Calculated properties

We ran r2SCAN+rVV10 on Ag<sub>2</sub>HgGeTeSe<sub>3</sub> (Cm) and found that its shear modulus is 13 GPa and its Young's modulus is 34 GPa.